We ran BLYP on Ca2TiSnO6 (space group P4/mmm) and found that its direction-averaged hole mass m_h (harmonic mean) is 1.116 m0. We ran WC on cubic perovskite CaHfO3 (at 8 gigapascals) (remark: doubtful) and found that its direction-averaged hole mass m_h (harmonic mean) is 1.226 m0. When O3 Sc2 (space group R-3c, No. 167) (cell parameters taken from Y2O3) is calculated with RPBE (remark: doubtful), the direction-averaged hole mass m_h (harmonic mean) is 1.242 m0. We ran DFT (r2SCAN) on F6 Li1 Sc1 Tl2 (space group Fm-3m, No. 225) (at 6 gigapascals) (remark: doubtful) and found that its direction-averaged hole mass m_h (harmonic mean) is 1.710 m0. We ran DFT (r2SCAN) on cubic perovskite YAlO3 (space group Pm-3m) and found that its direction-averaged hole mass m_h (harmonic mean) is 0.756 m0, its G_VRH is 154.4 GPa, its E_Hill is 376.0 GPa, its C11 is 408.9 GPa and its C12 is 128.2 GPa. We ran LAK on Cd1 Mg2 Te8 Zn5 (space group R3m, No. 160) and found that its direction-averaged hole mass m_h (harmonic mean) is 0.425 m0. We ran revPBE+D3(BJ) on cinnabar (HgS) (space group P3_221, No. 154) ((0001) in-plane biaxial strain of -3%) and found that its direction-averaged hole mass m_h (harmonic mean) is 0.698 m0, its E_strained − E_unstrained is 6.328 meV atom⁻¹ and its average in-plane stress (tensile positive) is -1.567 GPa. When InAl5Sb6 (space group P31m) (+2.4% biaxial strain in the (10-10) plane, other dimensions held) is calculated with DFT (PBE), the direction-averaged hole mass m_h (harmonic mean) is 0.109 m0, the E_strained − E_unstrained is 12.19 meV atom⁻¹ and the average in-plane stress (tensile positive) is 2.487 GPa. We ran WC on F5 Li2 Na3 (space group R-3m, No. 166) (remark: doubtful) and found that its direction-averaged hole mass m_h (harmonic mean) is 3.074 m0. We ran DFT (PBEsol) on ZrHfSiO6 (space group P2) (remark: doubtful) and found that its direction-averaged hole mass m_h (harmonic mean) is 2.509 m0. When La1 O6 Sc2 Y1 (space group R32, No. 155) is calculated with DFT (PBEsol), the direction-averaged hole mass m_h (harmonic mean) is 0.793 m0. We ran DFT (PBEsol) on Ge5 N8 Si1 (space group Pm, No. 6) ((100) in-plane biaxial strain of -2%) (remark: doubtful) and found that its direction-averaged hole mass m_h (harmonic mean) is 3.237 m0.